* Bi₃Sr₄Te [Im3̄m]: r²SCAN+rVV10 width of the hyperbolic range of photon energy 0.00 eV, chroma C* 14, lightness L* 54, redness a* -4, yellowness b* 13, least plasma energy over polarisations 4.77 eV
* InBiO₂ [P6₃/mmc]: r²SCAN+rVV10 shear modulus 41 GPa, Young's modulus 111 GPa
* Zr6TiN6H2 [R3m]: r²SCAN bulk modulus 233 GPa
* CaLi₂O [P4/nmm]: r²SCAN density 1.69 g/cm³, energy above competing phases 31 meV/atom, cohesive energy 3.60 eV/atom, states at Fermi level 0.25 per eV per atom
* Zn₂BaSb₂ [P3̄m1]: r²SCAN density 5.84 g/cm³, energy above competing phases 42 meV/atom, cohesive energy 2.64 eV/atom, states at Fermi level 0.03 per eV per atom
* Nb₃Al₅Ga₆MgO₂₄ [Cm]: r²SCAN volume 11.0 Å³ per atom
* In₄K₄Ge₁₉(100) surface [P4̄3n]: r²SCAN surface energy 0.69 J/m²
* ZnCuLaAs₂ [P3m1]: r²SCAN energy of formation -0.85 eV per atom
* Zn₂MgAs₂ [P3̄m1], temperature: 300: r²SCAN lattice thermal conductivity along c at 300 K by the Boltzmann equation in r2SCAN 1.84 W/(m K)
* LaSbS₃ [P2₁/m]: r²SCANh, of the electrons alone, at long wavelengths birefringence 0.392, refractive index 2.772
* HoKS₂ [R3̄m]: HSE (remark: 4f levels left out) calculated band gap 3.23 eV
* AuCuZr₂Hf₂(103) surface [P4/mmm]: r²SCAN surface energy 1.75 J/m²
* HgP₂ [Pna2₁], temperature: 600, bands: hse06, carriers: holes, doping: 19: r²SCAN's bands fitted to HSE06's (with spin-orbit coupling) band gap of the bands used, in HSE06 with spin-orbit coupling 1.95 eV
* CuVO3 [R3c]: r²SCAN+U density 5.51 g/cm³, energy above competing phases 74 meV/atom, states at Fermi level 0.15 per eV per atom
* GaHg₂Cl₅ [Cmme]: r²SCAN+rVV10 net moment 0.00 μB per atom
* YB₄ [P4/mbm]: phonons alone in r²SCAN, at 300 K mean free path of electrons at 300 K in r2SCAN 18.6 nm